WC (P-6m2), dissolved Cd, rich limits set by the pure elements or spontaneous vacancies, ignoring other compounds
functional: PBEsol on r2SCAN geometries
remark: the same calculation in r2SCAN missed its lab check
equilibrium activation energy Q for diffusion via W vacancies in the W-rich limit, measured from its lowest-energy site: 9.99 eV
activation energy for W-vacancy-mediated diffusion at equilibrium under C-rich conditions, referenced to the most stable site: 9.50 eV

OH-terminated α-cristobalite SiO2(101) with 4.9 single Si-OH groups per nm², gain peak (mostly the O-H stretch of hydrogen-bonded OH bonded to Si) in the infrared difference spectrum (after less before, reacting groups only, field normal to the surface, 20 cm-1 line width) of the step O-HfI3* + H2O → O-HfI2(OH)* + HI (earlier: HfI4 binds at O-H and loses I as HI), cell area 1.6 nm²
functional: r2SCAN+rVV10
remark: such values missed their lab check in r2SCAN+rVV10; the product may have lower forms
band position (harmonic approximation): 3477 cm^-1

Zn substituting for Hf near the a-HfO2/a-In3GaZn2O8 interface, interface 2, depth 0.9 Å into a-HfO2, 8 oxygen neighbors
functional: HISS
remark: one site in one model; a metastable level in HSE06; includes a wider rearrangement of the stack; involves a charge at which the stack's own anions bond to each other; the same calculation in HSE06 missed its lab check
(+1/0) charge transition level above the VBM of amorphous In3GaZn2O8: 1.19 eV
(0/-1) charge transition level above the VBM of amorphous In3GaZn2O8: 2.37 eV

clean rutile TiO2 (110) surface, ordered monolayer of the phosphonic acid C4H11O3P (R-PO(OH)2 → RPO3H* + H*, R = butyl, H* on a surface anion), grafting density 5.23 molecules/nm², 2 per simulation cell
functional: BEEF-vdW on rev-vdW-DF2 geometries
remark: this kind of calculation missed its lab check; sensitive to the slab's thickness; such changes were mostly too negative; not every molecule is bonded to the surface; protons moved, so the layer isn't quite the equation's product
coating-induced vacuum level shift without band bending: -1.59 eV

SiHF3 on Rh(100)
functional: rev-vdW-DF2
remark: some starts fell apart, so it may be short-lived
internal F-Si bond length of the adsorbate: 1.59 Å
internal Si-H bond length of the adsorbate: 1.47 Å

aqueous AlCl2(H2O)-SbH2 + HBr reaction (Al–Sb cleavage, AlSb cluster model), adduct-free direct pathway, 1 M etchant as a preformed complex, 3 added explicit waters
functional: PBE0-D3(BJ)/SMD//B3LYP-D4
remark: this method missed its lab check; the metal has fewer neighbors than in many solids, so may react far more easily than its film; the metal may hold too few waters; ωB97M-V's barriers on metals are below measured ones
Gibbs energy of activation at 25 °C taken as the largest increase from the reactants or any preceding minimum: 48.7 kJ/mol
log10 of the pseudo-first-order Eyring rate constant per bond in s⁻¹ at 25 °C and 1 mol/L preassociated etchant: 4.3

trigonal Ni2Al3 (P-3m1), Ru diffusing by the vacancy mechanism, on the Ni sublattice, in a pair with one Ni vacancy
functional: PBEsol on r2SCAN geometries
remark: not checked against measurements; the whole cell distorts, so it may depend on the cell's size; activation energies built on it missed their lab check
barrier to migration parallel to the (001) plane: 2.62 eV
upper bound on the migration barrier for three-dimensional diffusion: 2.67 eV
maximum saddle-point energy of the dopant-moving jumps, with the lowest dopant–vacancy pair as zero: 2.62 eV

single Zn atom adsorbed at a close-packed step of Cu(100)
functional: r2SCAN+rVV10
remark: this method missed its lab check on metal adatoms
adatom adsorption energy at the lower step edge, referenced to the isolated atom (negative if bound): -2.105 eV

amorphous In-Zn oxide (In:Zn = 5:1), O atom (bonded to 4 In; 2.75 Å from the defect) at an O vacancy holding two H (charge 0; as two H on metals; the missing O was bonded to 2 In and 1 Zn; nearest metals Zn at 1.9 Å, In at 2.2 Å, In at 2.4 Å, Zn at 3.2 Å and In at 3.4 Å)
functional: HSE06 on r2SCAN geometries
remark: such values missed their lab check; a learned potential made the glass; the structure isn't a minimum in HSE06
¹⁷O C_Q: 3.58 MHz

amorphous 2:3:1 indium-gallium-zinc oxide, Zn atom (bonded to 4 O; 3.52 Å from the defect) at an O vacancy (charge 0; the missing O was bonded to 2 In and 2 Ga; nearest metals Ga at 1.6 Å, In at 2.0 Å, In at 2.2 Å, Ga at 2.2 Å and Zn at 3.5 Å)
functional: LAK on r2SCAN geometries
remark: such values missed their lab check; a learned potential made the glass
⁶⁷Zn quadrupole coupling C_Q (eQV_zz/h): 29.0 MHz

first transition state in the aqueous oxidation of the Si-Si bond of SiH(OH)-SiH2 in the ring SiH(OH)(SiH2)5 (a cluster model of amorphous silicon) by peracetic acid, 3 further explicit waters, etchant at 1 mol/L, multistep oxidation; at this point: Si-O forms and 2 H transfers
functional: ωB97M-V/SMD//B3LYP-D4
Wiberg bond order between the central Si and the leaving Si: 0.91
intrinsic atomic orbital (IAO) charge on the Si center: 0.72 e
q_IAO(leaving Si): 0.14 e
Wiberg bond order (WBO) of the forming silicon–oxygen bond: 0.34

a-In-Zn-O (cation ratio In:Zn = 1:5), O atom (bonded to 4 Zn; 3.31 Å from the defect) at an O vacancy (charge 0; the missing O was bonded to 1 In and 3 Zn; nearest metals In at 2.1 Å, Zn at 2.2 Å, Zn at 2.5 Å, Zn at 2.7 Å and Zn at 3.1 Å)
functional: DFT (r2SCAN)
remark: not checked against measurements; a learned potential made the glass; it may ionize in a larger cell; with the core hole its sign may differ
initial-state oxygen 1s core-electron binding energy minus its mean value in the film without defects: 0.81 eV
initial-state O 1s core-level binding energy shift relative to the same atom in the defect-free structure: 0.27 eV

wurtzite ZnO (P63mc), Cu–Ga defect pair (Cu_Zn–Ga_Zn), charge +1, spin 1/2, about C1 symmetry, nucleus: Zn with 4 O at 1.96 to 1.99 Å, 3.17 Å from the atom with the most spin
functional: hybrid DFT (HSE06)
quadrupole coupling constant of ⁶⁷Zn: -3.37 MHz
EFG asymmetry parameter η: 0.86
∫(ρ↑ − ρ↓) dV over the atom's Voronoi cell: 0.001 electrons
d-projected spin magnetization within the atom's PAW sphere: 0.001 electrons

Al(CH3CH(CH2)CH3)(EtCp) adsorbed on Al/Ru-terminated RuAl(110)
functional: rev-vdW-DF2
remark: this method missed its lab check; an adsorbate's ring lies on the surface, and has nearly left its metal; some starts fell apart, so it may be short-lived
ΔEf (vs. Al(s), CH4(g), H2(g)): 6.41 eV

the aqueous cleavage of the Ta-O bond of TaO(OH)2-OTaO(OH)2 (a cluster model of Ta2O5) by H3PO4, 6 further explicit waters, etchant at 1 mol/L, a path on which the metal first binds the new group
functional: PBE0-D3(BJ)/SMD//B3LYP-D4
remark: this method missed its lab check; the change with temperature is unreliable; the metal has fewer neighbors than in many solids, so may react far more easily than its film; the metal may hold too few waters; ωB97M-V's barriers on metals are below measured ones; forms with a further bridge, which can be much lower, were left out
log10 k (Eyring, per bond, k in s⁻¹, 80 °C, 1 M etchant): 2.8
log10 k (Eyring, per bond, k in s⁻¹, 160 °C, 1 M etchant): 4.6

H interstitial near the SiO2–Si(110) interface, 0.3 Å into Si from interface 1, 1 Si bonds at q = +1, 1 Si bonds at q = -1
functional: HISS
remark: one site in one model; a metastable level in HSE06; its rebonding leaves an atom further out short of a bond; the same calculation in HSE06 missed its lab check
Et − Ev (0/-1), Si: 0.91 eV